Calculated properties

## Ge2H3ICl2 (space group P1, No. 1)
HSE06 results
calculated least direct gap: 4.15 eV